Calculations on HfV2O7 (space group Pa-3) with a search for hops corrected in HSE06 (with a learned potential, which alone relaxed some or all structures) yield a migration barrier for interstitial Cu along the easiest path, by HSE06 of 0.25 eV.